DFT results

Crystal; Symmetry; System; Functional; Remark; Transverse ordinary magnetoresistance Δρ/ρ_0 (three-axis mean, B × mean free path = 100 T·nm) [%]; Transverse ordinary magnetoresistance Δρ/ρ_0 (three-axis mean, B × mean free path = 1000 T·nm) [%]; Orbital magnetoresistance with field parallel to current (average of three axes, B times mean free path = 100 T nm) [%]; Orbital magnetoresistance with field parallel to current (average of three axes, B times mean free path = 1000 T nm) [%]
PdAl2; Fm-3m; r2SCAN lattice parameters and atomic positions; r²SCAN + Boltzmann transport with a constant mean free path; not checked against measurements; 0.43; 15; 0.27; 8.8
Hf5NiSb3; P6_3/mcm; r2SCAN lattice parameters and atomic positions; r²SCAN with spin–orbit coupling + Boltzmann transport with a constant mean free path; not checked against measurements; 3.3; 89; 1.4; 24
body-centered cubic Tl; -; r2SCAN lattice parameters and atomic positions; r²SCAN with spin–orbit coupling + Boltzmann transport with a constant mean free path; "not checked against measurements; the lattice has imaginary phonons at 295 K in one or more functionals"; 0.26; 12; 0.090; 3.9
LaMg2Ni; Cmcm; r2SCAN structure, axes a < c < b; LAK + Boltzmann transport with a constant mean free path; not checked against measurements; 3.5; 84; 1.9; 31
t-PtBi2; -; r2SCAN lattice parameters and atomic positions; HSE06 + Boltzmann transport with a constant mean free path; "not checked against measurements; without dispersion, so weakly bound layers or chains may lie too far apart"; 4.2; 82; 1.7; 33
HfCo3B2; P6/mmm; r2SCAN lattice parameters and atomic positions; HSE06 + Boltzmann transport with a constant mean free path; "not checked against measurements; the lattice has imaginary phonons at 295 K in one or more functionals"; 2.2; 42; 1.3; 21
LaIr2Si2; I4/mmm; r2SCAN structure; r²SCAN with spin–orbit coupling + Boltzmann transport with a constant mean free path; not checked against measurements; 0.36; 16; 0.19; 12
antiperovskite Ca3TlN; -; r2SCAN lattice parameters and atomic positions; LAK + Boltzmann transport with a constant mean free path; not checked against measurements; 1.1; 26; 0.050; 1.0